Computed values

Compound & Symmetry & System & Theory & Remark & Result \\
\hline
Ti$_{4}$N$_{3}$ & Cmmm, no. 65 & - & PET-OMAD-S (machine-learned potential) & - & bulk modulus B 212 GPa \\
Hf3TaC4 & Pmmm & - & r²SCAN & - & bulk modulus B 276 GPa \\
V$_{2}$SnWS$_{8}$ & Pmm2, no. 25 & - & r²SCAN & - & net spin moment 0.1 μ_B/atom \\
ordered CdS$_{0.25}$Se$_{0.25}$Te$_{0.5}$ & P3m1, no. 156 & - & r²SCAN & - & m$_{h}$* (harmonic average over directions) 0.254 m_0 \\
TiGe$_{2}$ & I4/mmm, no. 139 & lattice fixed to that of MoGe$_{2}$ & HSE & - & lowest zone-center optical phonon frequency (negative if imaginary) 151.4 cm-1 \\
LiCu$_{2}$N$_{2}$ & I4/mmm, no. 139 & - & GGA-PBEsol & - & lowest zone-center optical phonon frequency (negative if imaginary) -31.00 cm-1 \\
Bi4Se3O4 & Amm2 & - & GGA-PBEsol & doubtful & m$_{h}$* (harmonic average over directions) 0.415 m_0 \\
ordered Hg$_{0.4}$Zn$_{0.6}$Se & R3m, no. 160 & - & r²SCAN & - & heat of formation -0.6 eV atom⁻¹ \\
In$_{6}$P$_{5}$As & C222, no. 21 & - & GFN1-xTB (tight binding) & - & mean atomic volume 27 A^3/atom \\
tetragonal SiS2 & I-42d & - & DFT-LDA & - & G$_{H}$ 20.06 GPa; Young's modulus (Voigt–Reuss–Hill average) 49.46 GPa; single-crystal elastic constant C11 60.11 GPa; single-crystal elastic constant C12 -2.18 GPa; single-crystal elastic constant C13 32.72 GPa \\
TlGeP & P3m1, no. 156 & lattice fixed to that of AlGeP & HSE & without LO-TO splitting & highest phonon wavenumber at q = 0 (without LO–TO splitting) 456 cm-1 \\
In4Al2NSb3As2 & Pm & - & HSEsol & - & mixing enthalpy with respect to Pm In$_{4}$Al$_{2}$NSb$_{5}$ and Pm In$_{4}$Al$_{2}$NAs$_{5}$ -0.898 meV per atom \\